Si on C's site near the interface of SiO2 on 4H-SiC(1-100) (2.1 Å into the 4H-SiC from interface 2, at a site bonded to 4 Si) was studied in hybrid DFT (HSE06) (remark: one site in one model; its depth differs with its charge), where its net magnetic moment (spin only) in charge state +3 equals 1 μ_B, its closest-neighbor bond length of the Si atom, to C, charge state +3 equals 1.856 Å, its q_IAO(Si), charge state +3 equals 0.56 e and its largest atomic Hirshfeld spin population, on Si, charge state +3 equals 0.42 μ_B.